Calculated properties

tetragonal barium antimonide Ba2Sb (space group I4/mmm) by optB88-vdW (remark: doubtful) -> density of states within about 0.2 eV of the Fermi level 0.612 states/eV per atom
monoclinic sodium mercury telluride Na2HgTe2 (space group P21/m), at the lattice parameters of In2HgTe2 by SG4 -> density of states within about 0.2 eV of the Fermi level 0.588 states/eV per atom
NbAsS (space group Immm), on the lattice of NbPS by DFT (PBEsol) -> density of states within about 0.2 eV of the Fermi level 0.644 states/eV per atom
monoclinic Hg2Ga2S3Se (space group Cm), at the lattice parameters of In2Ga2S3Se by r2SCAN meta-GGA -> density of states within about 0.2 eV of the Fermi level 0.414 states/eV per atom
orthorhombic intermetallic FeRhPt4 (space group Amm2) by DFT-LDA -> density of states within about 0.2 eV of the Fermi level 1.284 states/eV per atom, spin polarisation near the Fermi level 18.85 %, largest spin moment on one atom 3.008 μB
ThCr2Si2-type BaRu2As2 by DFT (PBEsol) -> density of states within about 0.2 eV of the Fermi level 0.347 states/eV per atom, Drude plasma energy (mean over directions) 3.021 eV, Drude plasma energy (in the basal plane) 3.199 eV, Drude plasma energy (along c) 2.630 eV, resistivity times mean free path, ρλ (mean over directions) 26.25 10⁻¹⁶ Ω m², resistivity times mean free path, ρλ (in the basal plane) 24.35 10⁻¹⁶ Ω m²
trigonal Zr3S5Te (space group P3m1) by optB88-vdW -> density of states within about 0.2 eV of the Fermi level 0.223 states/eV per atom
hexagonal intermetallic TiCuPt (space group P63/mmc), at the lattice parameters of TiIrPt by WC+SOC -> density of states within about 0.2 eV of the Fermi level 0.782 states/eV per atom
rhombohedral LuScCS (space group R3m) by MS-PBEl -> density of states within about 0.2 eV of the Fermi level 0.038 states/eV per atom
cubic barium iridium nickel oxide Ba2IrNiO6 (space group Fm-3m), +3% (001) biaxial strain, out-of-plane dimension fixed by DFT (PBEsol) (remark: doubtful: two programs disagree under PBEsol) -> density of states within about 0.2 eV of the Fermi level 0.376 states/eV per atom, energy relative to the unstrained cell 20.96 meV/atom, mean in-plane stress, positive in tension 7.925 GPa
ScAgZn2 (space group F-43m) by LDA+SOC -> density of states within about 0.2 eV of the Fermi level 0.424 states/eV per atom, mean Fermi velocity 5.792 10⁵ m/s
tetragonal ordered Hf1.5Ti0.5Rh (space group P4mm), (001)-plane biaxial strain: -0.75% by DFT-LDA -> density of states within about 0.2 eV of the Fermi level 0.693 states/eV per atom